LaEuAlO₄ (I4mm) | r2SCAN meta-GGA | shear modulus 90 GPa | Young's modulus E 229 GPa
Ta₃W₅C₇ (P4/mmm) | r2SCAN meta-GGA | shear modulus 219 GPa | Young's modulus E 546 GPa
YbMgSi (Pnma) | r2SCAN meta-GGA | shear modulus 44.3 GPa | Young's modulus E 106 GPa
Be₃SiO₅ (Cmc2₁) | r2SCAN meta-GGA | shear modulus 101 GPa | Young's modulus E 256 GPa
HoOsBeB (P2₁2₁2₁) | DFT (PBE) | shear modulus 105 GPa | Young's modulus E 262 GPa
Na₂ZnWO₅ (P4/nmm) | r2SCAN meta-GGA | shear modulus 29.2 GPa | Young's modulus E 78 GPa
HfMo2 (Fd-3m) | DFT (PBE) | shear modulus 67.3 GPa | Young's modulus E 181 GPa
CaReMnB₆ (Imm2), spin-unpolarized | DFT (PBE) | shear modulus 144 GPa | Young's modulus E 356 GPa
Al₂Si₂O₇ (P-1) | r2SCAN meta-GGA | shear modulus 89 GPa | Young's modulus E 224 GPa
MnBe₃ (Cmmm) | DFT (PBE) | shear modulus 100 GPa | Young's modulus E 246 GPa
IrBeGe (Pnma) | r2SCAN meta-GGA | shear modulus 102 GPa | Young's modulus E 260 GPa
wurtzite GaN (P63mc) | DFT (PBE) | shear modulus 104 GPa | Young's modulus E 260 GPa [lab value: shear modulus 118 GPa, Young's modulus 294 GPa]